{"compound": "NbWO₄", "space_group": "Cmmm", "system": "(010)-oriented surface, 14.1 Å film", "method": "PBE", "density of states within about 0.2 eV of the Fermi level [states/eV per atom]": 0.465}